- a-SiO₂ with a surface OH coverage of 4.1 per nm², trichloro(cyclopentadienyl)hafnium adsorbed, in-plane cell area 1.45 nm², pressure of the gas 10 Pa: transition-state theory on ωB97M-V//r2SCAN+rVV10 (remark: not checked against measurements; one patch of a glass that a learned potential made; the slab has a lower form) log10 of the equilibrium fractional coverage by the intact molecule at 250 °C, ignoring reactions -3.7